HfFe2Al (Immm) | MACE-MPA-0 (machine-learned potential) | isotropic shear modulus μ (Hill approximation): 98.68 GPa | Hill-averaged Young's modulus: 246.2 GPa | c11: 276.8 GPa | c12: 105.0 GPa | c44: 108.2 GPa | VRH Poisson's ratio: 0.247
Zr5Se3S (Cm, No. 8) | MACE-MPA-0 (machine-learned potential) | isotropic shear modulus μ (Hill approximation): 39.06 GPa | Hill-averaged Young's modulus: 101.1 GPa | maximum zone-centre phonon frequency ω_max of the modelled cell: 253.8 cm^-1 | Zr5Se4–Zr5S4 mixing energy (I4/m endmembers as reference): 7.502 meV per atom | VRH Poisson's ratio: 0.294 | longitudinal acoustic velocity (polycrystalline average): 4.690 km s⁻¹
Cd4Zn2SeS3Te2 (Cm, No. 8) | Stillinger-Weber (force field) | isotropic shear modulus μ (Hill approximation): 30.64 GPa | Hill-averaged Young's modulus: 79.39 GPa | maximum zone-centre phonon frequency ω_max of the modelled cell: 403.0 cm^-1 | Cd2ZnS2Te–Cd2ZnSe2Te mixing energy (P3m1 endmembers as reference): 3.098 meV per atom | VRH Poisson's ratio: 0.295 | longitudinal acoustic velocity (polycrystalline average): 4.442 km s⁻¹
Zr2CoNi (P21/m, No. 11) | PET-OMat-S (machine-learned potential) | isotropic shear modulus μ (Hill approximation): 32.05 GPa | Hill-averaged Young's modulus: 89.35 GPa | VRH Poisson's ratio: 0.394 | longitudinal acoustic velocity (polycrystalline average): 4.917 km s⁻¹ | polycrystalline transverse sound velocity: 2.058 km s⁻¹ | Debye temperature from elastic constants: 272.5 K
ordered CdS0.5Se0.5 (I-42d, No. 122) | HSE06 | isotropic shear modulus μ (Hill approximation): 17.46 GPa | Hill-averaged Young's modulus: 47.39 GPa | c11: 68.17 GPa | c12: 48.70 GPa | c13: 48.64 GPa | c33: 68.98 GPa
Fe5Pt4Pd (P4/mmm, No. 123) | EAM (force field) | isotropic shear modulus μ (Hill approximation): 57.91 GPa | Hill-averaged Young's modulus: 158.7 GPa | c11: 308.6 GPa | c12: 131.7 GPa | c13: 184.3 GPa | c33: 223.5 GPa
Mg2Ir2Si (P4/mbm, No. 127) | MACE-MPA-0 (machine-learned potential) | isotropic shear modulus μ (Hill approximation): 32.94 GPa | Hill-averaged Young's modulus: 91.35 GPa | c11: 192.4 GPa | c12: 167.8 GPa | c13: 81.16 GPa | c33: 183.7 GPa
AgCuSb (P4/nmm, No. 129) | PET-OMat-S (machine-learned potential) | isotropic shear modulus μ (Hill approximation): 21.85 GPa | Hill-averaged Young's modulus: 60.23 GPa | c11: 110.1 GPa | c12: 68.63 GPa | c13: 62.87 GPa | c33: 136.0 GPa
Hf2N (P-3m1) | PET-OMAD-S (machine-learned potential) | isotropic shear modulus μ (Hill approximation): 90.22 GPa | Hill-averaged Young's modulus: 229.8 GPa | c11: 316.0 GPa | c12: 86.64 GPa | c13: 99.88 GPa | c33: 315.8 GPa
Ba2Sc2O2Te3 (C2/m, No. 12) | SevenNet-0 (machine-learned potential) | isotropic shear modulus μ (Hill approximation): 17.11 GPa | Hill-averaged Young's modulus: 44.04 GPa | maximum zone-centre phonon frequency ω_max of the modelled cell: 658.5 cm^-1 | VRH Poisson's ratio: 0.287 | longitudinal acoustic velocity (polycrystalline average): 3.280 km s⁻¹ | polycrystalline transverse sound velocity: 1.794 km s⁻¹
elpasolite Cs2NaYCl6 | LDA | isotropic shear modulus μ (Hill approximation): 14.61 GPa | Hill-averaged Young's modulus: 37.44 GPa | c11: 59.62 GPa | c12: 12.92 GPa | c44: 10.58 GPa | VRH Poisson's ratio: 0.281
CaZnSn (F-43m, No. 216) | PET-MAD-S 1.6 (machine-learned potential) | isotropic shear modulus μ (Hill approximation): 28.27 GPa | Hill-averaged Young's modulus: 70.30 GPa | c11: 89.73 GPa | c12: 23.59 GPa | c44: 25.46 GPa | VRH Poisson's ratio: 0.243
PtAu (Pmmn, No. 59) | PET-OMAD-S (machine-learned potential) | isotropic shear modulus μ (Hill approximation): 32.57 GPa | Hill-averaged Young's modulus: 92.92 GPa | VRH Poisson's ratio: 0.426 | longitudinal acoustic velocity (polycrystalline average): 3.525 km s⁻¹ | polycrystalline transverse sound velocity: 1.263 km s⁻¹ | Debye temperature from elastic constants: 169.8 K
SrCa3Zn2 (P4/mmm) | PET-OMAD-S (machine-learned potential) | isotropic shear modulus μ (Hill approximation): 16.51 GPa | Hill-averaged Young's modulus: 40.20 GPa | c11: 49.77 GPa | c12: 9.95 GPa | c13: 14.22 GPa | c33: 37.98 GPa
Sc3SnO (P4/mbm, No. 127) | SevenNet-l3i5 (machine-learned potential) (remark: doubtful) | isotropic shear modulus μ (Hill approximation): 52.93 GPa | Hill-averaged Young's modulus: 129.0 GPa | c11: 156.1 GPa | c12: 36.61 GPa | c44: 48.81 GPa | VRH Poisson's ratio: 0.219
Cd2HgSSe2 (I-4m2, No. 119) | PBEsol | isotropic shear modulus μ (Hill approximation): 15.33 GPa | Hill-averaged Young's modulus: 42.09 GPa | c11: 81.31 GPa | c12: 35.52 GPa | c13: 49.30 GPa | c33: 65.72 GPa
LaBiO2Se (P21/m, No. 11) | SevenNet-0 (machine-learned potential) | isotropic shear modulus μ (Hill approximation): 23.57 GPa | Hill-averaged Young's modulus: 63.05 GPa | VRH Poisson's ratio: 0.337 | longitudinal acoustic velocity (polycrystalline average): 3.660 km s⁻¹ | polycrystalline transverse sound velocity: 1.814 km s⁻¹ | Debye temperature from elastic constants: 218.8 K
AuSn4Sb3 (Pmn21, No. 31) | PET-MAD-S 1.6 (machine-learned potential) | isotropic shear modulus μ (Hill approximation): 8.03 GPa | Hill-averaged Young's modulus: 22.54 GPa | VRH Poisson's ratio: 0.404 | longitudinal acoustic velocity (polycrystalline average): 2.857 km s⁻¹ | polycrystalline transverse sound velocity: 1.149 km s⁻¹ | Debye temperature from elastic constants: 118.0 K
LaIrIn4 (Pmma, No. 51) | PET-OMAD-S (machine-learned potential) | isotropic shear modulus μ (Hill approximation): 28.48 GPa | Hill-averaged Young's modulus: 76.57 GPa | VRH Poisson's ratio: 0.344 | longitudinal acoustic velocity (polycrystalline average): 3.545 km s⁻¹ | polycrystalline transverse sound velocity: 1.728 km s⁻¹ | Debye temperature from elastic constants: 203.4 K
Pb3ZnSTe3 (Amm2) | r2SCAN | isotropic shear modulus μ (Hill approximation): 14.68 GPa | Hill-averaged Young's modulus: 38.22 GPa | VRH Poisson's ratio: 0.301 | longitudinal acoustic velocity (polycrystalline average): 2.702 km s⁻¹ | polycrystalline transverse sound velocity: 1.441 km s⁻¹ | Debye temperature from elastic constants: 150.4 K
LiCdInTe3 (P1) | HSE06 | isotropic shear modulus μ (Hill approximation): 12.73 GPa | Hill-averaged Young's modulus: 33.31 GPa | VRH Poisson's ratio: 0.308 | longitudinal acoustic velocity (polycrystalline average): 3.015 km s⁻¹ | polycrystalline transverse sound velocity: 1.588 km s⁻¹ | Debye temperature from elastic constants: 163.5 K
BaAl2Ga2O7 (P63/m) | HISS | isotropic shear modulus μ (Hill approximation): 84.96 GPa | Hill-averaged Young's modulus: 218.8 GPa | c11: 284.4 GPa | c12: 136.8 GPa | c13: 91.57 GPa | c33: 336.5 GPa
Pb6TeSe3Br4 (P1) | PET-MAD-S 1.6 (machine-learned potential) | isotropic shear modulus μ (Hill approximation): 7.39 GPa | Hill-averaged Young's modulus: 18.68 GPa | maximum zone-centre phonon frequency ω_max of the modelled cell: 139.2 cm^-1 | Pb3Te2Br2–Pb3Se2Br2 mixing energy (C2/m endmembers as reference): 4.919 meV per atom | VRH Poisson's ratio: 0.264 | longitudinal acoustic velocity (polycrystalline average): 1.916 km s⁻¹
Rb3LuSc2Po6 (C2/m, No. 12) | LC-ωPBE | isotropic shear modulus μ (Hill approximation): 18.72 GPa | Hill-averaged Young's modulus: 46.71 GPa | maximum zone-centre phonon frequency ω_max of the modelled cell: 227.4 cm^-1 | RbScPo2–RbLuPo2 mixing energy (R-3m endmembers as reference): 2.381 meV per atom | VRH Poisson's ratio: 0.248 | longitudinal acoustic velocity (polycrystalline average): 2.881 km s⁻¹
NiAu5Cu6 (Cmmm) | MACE-MPA-0 (machine-learned potential) | isotropic shear modulus μ (Hill approximation): 40.28 GPa | Hill-averaged Young's modulus: 110.1 GPa | VRH Poisson's ratio: 0.367 | longitudinal acoustic velocity (polycrystalline average): 3.752 km s⁻¹ | polycrystalline transverse sound velocity: 1.722 km s⁻¹ | Debye temperature from elastic constants: 236.8 K
Sr2PAt (R-3m) | PET-MAD-S 1.6 (machine-learned potential) | isotropic shear modulus μ (Hill approximation): 15.53 GPa | Hill-averaged Young's modulus: 38.82 GPa | VRH Poisson's ratio: 0.250 | longitudinal acoustic velocity (polycrystalline average): 3.148 km s⁻¹ | polycrystalline transverse sound velocity: 1.818 km s⁻¹ | Debye temperature from elastic constants: 180.7 K
Pb4SnSe2Te3 (C2/m, No. 12) | SevenNet-l3i5 (machine-learned potential) | isotropic shear modulus μ (Hill approximation): 21.49 GPa | Hill-averaged Young's modulus: 54.94 GPa | c11: 68.95 GPa | c12: 23.23 GPa | c13: 32.58 GPa | c33: 57.06 GPa
Pt2AuCu (P63/mmc, No. 194) | EAM (force field) | isotropic shear modulus μ (Hill approximation): 48.54 GPa | Hill-averaged Young's modulus: 135.2 GPa | c11: 305.9 GPa | c12: 203.6 GPa | c13: 155.0 GPa | c33: 270.6 GPa
Ca4BiTe2Br (I4/mmm, No. 139) | PET-OMAD-S (machine-learned potential) | isotropic shear modulus μ (Hill approximation): 22.59 GPa | Hill-averaged Young's modulus: 56.33 GPa | c11: 89.05 GPa | c12: 14.02 GPa | c13: 14.52 GPa | c33: 71.19 GPa
In3GaTe2S2 (Pm, No. 6) | PET-OMAD-S+D3(BJ) (machine-learned potential) | isotropic shear modulus μ (Hill approximation): 15.40 GPa | Hill-averaged Young's modulus: 40.26 GPa | maximum zone-centre phonon frequency ω_max of the modelled cell: 275.1 cm^-1 | Ga2TeS–In2TeS mixing energy (R3m endmembers as reference): 27.50 meV per atom | VRH Poisson's ratio: 0.307
Ni3PtSi4Ge4 (I4/mmm, No. 139) | MACE-MPA-0 (machine-learned potential) | isotropic shear modulus μ (Hill approximation): 34.76 GPa | Hill-averaged Young's modulus: 95.85 GPa | maximum zone-centre phonon frequency ω_max of the modelled cell: 351.3 cm^-1 | NiSiGe–PtSiGe mixing energy (P4/mmm endmembers as reference): 2.788 meV per atom | VRH Poisson's ratio: 0.379 | longitudinal acoustic velocity (polycrystalline average): 5.087 km s⁻¹
Sr3Rh4Zn2 (C2/m) | PET-OMAD-S (machine-learned potential) | isotropic shear modulus μ (Hill approximation): 30.56 GPa | Hill-averaged Young's modulus: 80.78 GPa | VRH Poisson's ratio: 0.322 | longitudinal acoustic velocity (polycrystalline average): 4.101 km s⁻¹ | polycrystalline transverse sound velocity: 2.102 km s⁻¹ | Debye temperature from elastic constants: 252.2 K